Q: What does HSEsol give for cubic Fr2AgBiBr6 (Fm-3m)?
A: The volume is 35.4 Å³ per atom.

Q: What does r²SCAN give for trigonal CsKCoH3 (P3m1)?
A: The energy of formation is -0.15 eV per atom.

Task: estimate the r²SCAN result for monoclinic SrTiNb2N5 (P21/m).
Answer: energy of formation -1.39 eV per atom

Task: estimate the r²SCAN result for orthorhombic Ti2GeO2 (Pmmn).
Answer: energy of formation -2.22 eV per atom